Task: estimate the RPBE ΔSCF on r2SCAN+rVV10 geometries result for a surface Ir atom (bonded to 9 Ir, and to Si of the adsorbate; 0.1 Å above the adsorbate-free surface's top heavy atom; one of 3 alike) beside reacted SiCl2 (split into ClSi (on Ir) and Cl (on Ir)) on clean Ir(111) surface (adsorbate coverage of 0.98 per nm²) (remark: its lab check passed, but had no case like this; other products may be lower).
Answer: core-level Ir 4f7/2 binding energy (from the Fermi level, calibrated to one measured line) 60.40 eV and core-level Ir 4f7/2 binding-energy shift (relative to the substrate's own line) -0.41 eV